Bi4 Ni4 Sc3 Y1 in P-43m
functional: DFT (PBEsol)
bulk modulus: 97 GPa

Zn2STe in R3m, +1.5% biaxial strain in the (0001) plane
functional: DFT (PBEsol)
bulk modulus: 55 GPa

Cd1 Te1, -2% isotropic strain within the (001) plane
functional: DFT (PBEsol)
bulk modulus: 44 GPa
measured: unstrained Cd1 Te1 (cubic ZnS type, F-43m): bulk modulus 42 GPa (mean cation polyhedral modulus, equals crystal's by symmetry)

CsCl-type CaPd in Pm-3m
functional: DFT (LDA)
bulk modulus: 71 GPa